trigonal Se, neutral Se_i, 27-atom cell, from the pure elements by WC (remark: doubtful: it includes the strain energy of another functional's geometry) => defect formation energy 2.05 eV
GeSi7 in I-42m, neutral V_Si (site 3 of 3), 32-atom cell, Ge-rich by PBEsol (remark: doubtful: it includes the strain energy of another functional's geometry) => defect formation energy 3.43 eV